Calculated properties

| Compound | System | Functional | Remark | Electronic energy of the entrance-channel complex relative to the separated-reactant asymptote [kJ/mol] | Electronic energy of the exit-channel complex relative to the separated-reactant asymptote [kJ/mol] |
|---|---|---|---|---|---|
| oxidation of the Ge-H bond of GeH2(SiH3)-H (SiGe cluster model) by peracetic acid(aq) with HF(aq) | one-step oxidation mechanism, with 3 additional explicit waters, etchant as a preformed complex at 1 M | ωB97M-V/SMD//B3LYP-D4 | this method missed its lab check | -21.4 | -409.9 |